DFT results

With r²SCAN+rVV10 with HSE06 band edges, we obtain for Pa-3 MgSe2(100) on P4mm BaTiO3(100) a valence-band offset (MgSe2 minus BaTiO3) of 2.17 eV and a conduction-band offset (MgSe2 minus BaTiO3) of 1.55 eV.

Calculations on AlF3(0001)/rhombohedral Ga2O3(0001), coincidence cell 3 with r²SCAN+rVV10 with HSE06 band edges yield a valence-band offset (AlF3 minus Ga2O3) of -3.31 eV and a conduction-band offset (AlF3 minus Ga2O3) of 2.80 eV.

With r²SCAN+rVV10 with HSE06 band edges, we obtain for CsPbF3(110)/BaSnO3(110) a valence-band offset (CsPbF3 minus BaSnO3) of 1.81 eV and a conduction-band offset (CsPbF3 minus BaSnO3) of 1.98 eV.

With r²SCAN+rVV10 with HSE06 band edges, we obtain for NiO(100)/Pb2ZrTiO6(110) [perovskite (100)] a valence-band offset (NiO minus Pb2ZrTiO6) of 0.372 eV.

Calculations on AlGaN2(100) [wurtzite (11-20)]/InGaN2(010) [wurtzite (10-10)] with r²SCAN+rVV10 with HSE06 band edges yield a valence-band offset (AlGaN2 minus InGaN2) of -0.356 eV and a conduction-band offset (AlGaN2 minus InGaN2) of 2.44 eV.

In the lab, the interface of Si with ZrO2 shows a valence band offset of 2.95 eV (in size, XPS) and a conduction band offset of 2 eV (ZrO2's edge is the higher, film, about 1.2 nm SiO2 layer at interface, electron photoinjection). With r²SCAN+rVV10 with HSE06 band edges, we obtain for Si(100)/cubic ZrO2(110) a valence-band offset (Si minus ZrO2) of 3.41 eV and a conduction-band offset (Si minus ZrO2) of -0.466 eV.

With r²SCAN+rVV10 with HSE06 band edges, we obtain for MgV2O6(001)/SrTiO3(110) a valence-band offset (MgV2O6 minus SrTiO3) of -0.293 eV and a conduction-band offset (MgV2O6 minus SrTiO3) of 0.353 eV.

With r²SCAN+rVV10 with HSE06 band edges, we obtain for Fm-3m HfO2(111) on Fm-3m PbS(100) a valence-band offset (HfO2 minus PbS) of -2.78 eV and a conduction-band offset (HfO2 minus PbS) of 2.21 eV.

Calculations on MnF2(100)/InNbO4(010) with r²SCAN+rVV10 with HSE06 band edges yield a valence-band offset (MnF2 minus InNbO4) of 1.65 eV and a conduction-band offset (MnF2 minus InNbO4) of 1.60 eV.

With r²SCAN+rVV10 with HSE06 band edges, we obtain for ZrS3(001)/OsAl2(101) a valence-band offset (ZrS3 minus OsAl2) of -1.71 eV and a conduction-band offset (ZrS3 minus OsAl2) of -0.779 eV.

Calculations on CuGaTe2(110)/FeSi(110) with r²SCAN+rVV10 with HSE06 band edges yield a valence-band offset (CuGaTe2 minus FeSi) of 0.0630 eV and a conduction-band offset (CuGaTe2 minus FeSi) of -0.193 eV.

Calculations on InVO4(011)/RuS2(100) with r²SCAN+rVV10 with HSE06 band edges yield a valence-band offset (InVO4 minus RuS2) of -2.19 eV and a conduction-band offset (InVO4 minus RuS2) of 0.704 eV.